Calculations on a free-standing ZrO2 slab (parent phase: tetragonal P42/nmc, orientation: (101), cation layers: 6) (2 Nd on Zr sites and 1 O vacancy per 45 Å² cell, dopants in the innermost layers, clean surfaces, indices of the 3.6 × 3.6 × 5.2 Å bulk cell) with r2SCAN+rVV10 (remark: not checked against measurements; the doped film is only metastable) yield an average change in bond vectors upon doping, cation layer 1 counted inward from the surface, mean over both sides of 0.21 angstrom, an average change in bond vectors upon doping, cation layer 2 counted inward from the surface, mean over both sides of 0.30 angstrom and an average change in bond vectors upon doping, cation layer 3 counted inward from the surface, mean over both sides of 0.25 angstrom.